Task: estimate the G0W0@r2SCAN result for wurtzite AlN [P6_3mc].
Answer: calculated G₀W₀ gap 6.37 eV
Experimentally, AlN (P63mc) has a band gap of 6.02 eV (wurtzite, 298 K).